DFT results

Compound; Theory; Remark; Common logarithm of the unimolecular rate coefficient in the high-pressure limit (s⁻¹), 200 °C; Common logarithm of the unimolecular rate coefficient in the high-pressure limit (s⁻¹), 300 °C; Common logarithm of the unimolecular rate coefficient in the high-pressure limit (s⁻¹), 400 °C
the gas-phase reaction Zr(NMe2)3(OMe) → ZrH(NMe2)3 + HCHO; transition-state theory on CCSD(T)//PBE0-D3(BJ); "not checked against measurements; the saddle lies below the separated products"; -13.5; -8.8; -5.5
gas-phase reaction SbH2(NiPr2) → SbH3 + iPrN=CMe2; transition-state theory on r²SCAN-D4//PBE0-D3(BJ); not checked against measurements; -13.2; -8.6; -5.3